{"compound": "wurtzite AlN", "space_group": "P63mc", "system": "O on N's site next to Sc on Al's site, in its lowest form at each charge", "method": "HSE", "remark": "not checked against measurements", "defect level E(+1/0) − Ev, hydrostatic strain with ΔV/V₀ = -1.5% [eV]": 4.842, "defect level E(+1/0) − Ev, hydrostatic strain with ΔV/V₀ = +1.5% [eV]": 4.762, "ε(+1/0) − E_VBM at -2% biaxial (001) strain [eV]": 4.966, "ε(+1/0) − E_VBM at +2% biaxial (001) strain [eV]": 4.598, "(+1/0) charge transition level above the VBM at -1% strain under uniaxial stress along [100], most favorable defect orientation [eV]": 4.851, "(+1/0) charge transition level above the VBM at +1% strain under uniaxial stress along [100], most favorable defect orientation [eV]": 4.768}